First-principles data

| crystal | space group | case | functional | result | measured |
|---|---|---|---|---|---|
| Li3Ir4Ga8 | Pm-3m, #221 | - | r²SCAN | net magnetization 0.00 μB per atom | - |
| HfSnS3 | Pnma, #62 | (001) surface | r2SCAN+rVV10 | surface energy per unit area 0.22 J/m2 | - |
| InAs: the InAs(110) surface with 1 O and 2 S added, structure 0f9a68 | - | - | PBEsol | total energy change from the initial state 0.91 eV | - |
| KCu4Sb2 | R-3m, #166 | - | r²SCAN | heat of formation -0.17 eV atom⁻¹ | - |
| delafossite CuAlO2 | R-3m, #166 | - | r²SCAN | theoretical density 5.14 g cm⁻³; formation energy ΔEcp relative to the most competing phases -30 meV/atom; atomization energy per atom 5.58 eV atom⁻¹ | density 5.104 g/cm³ (rhombohedral, X-ray) |
| Rb2SF6 | Fm-3m, #225 | - | r2SCAN+rVV10 | heat of formation -2.28 eV atom⁻¹ | - |
| Ni7Sb2 | C2/m, #12 | - | r²SCAN | net magnetization 0.00 μB per atom | - |
| NaZr4Se5 | R3m, #160 | - | r²SCAN | formation energy ΔEcp relative to the most competing phases 21 meV/atom; density of states at the Fermi energy 0.40 per eV per atom | - |
| Ti3GaC2 MAX phase | - | - | r²SCAN | theoretical density 5.26 g cm⁻³; formation energy ΔEcp relative to the most competing phases -9 meV/atom; atomization energy per atom 6.28 eV atom⁻¹; density of states at the Fermi energy 0.28 per eV per atom | - |
| Ti2GaC MAX phase | P63/mmc | - | GGA-PBEsol | heat of formation -0.82 eV atom⁻¹ | - |
| SrIr2 | Fd-3m, #227 | - | r²SCAN | largest atomic magnetic moment 0.27 μ_B; magnetization 0.10 T; spin polarization ratio at the Fermi energy (absolute value) 1 %; FM stabilisation energy against the most favourable competing order 6 meV per magnetic atom | - |
| rutile RuO2 | - | (101) surface | GGA-PBE | E_vac − EF 5.18 eV | RuO2 (P42/mnm): work function 5.1 eV |
| KSrP | Pnma, #62 | - | HSE | computed Eg^dir 2.28 eV | - |
| BaTa2O6 | Amm2 | - | r²SCAN | net magnetization 0.00 μB per atom | - |
| Si: silicon with 1 Al, 1 Si and 1 H added, in charge state +2, structure bc3c11 | - | - | PBEsol | total energy change from the initial state 0.85 eV | - |
| CsScO2 | P63/mmc, #194 | - | DD-r2SCANH with spin-orbit coupling | computed band gap 4.79 eV | - |